{"compound": "adsorbate-free Co (0001) facet", "system": "surface Co atom (bonded to 9 Co, and to Si and Cl of the adsorbate; 0.1 Å above the adsorbate-free surface's top heavy atom) beside reacted SiHCl3 (split into Cl2Si (on Co), H (on Co) and Cl (on Co)), coverage = 1.19/nm2", "method": "r2SCAN+rVV10", "remark": "other products may be lower", "shortest bond length Co-Co [Å]": 2.41, "longest bond length Co-Co [Å]": 2.53, "bond length Co-Si (to the adsorbate) [Å]": 2.52, "bond length Co-Cl (to the adsorbate) [Å]": 2.54}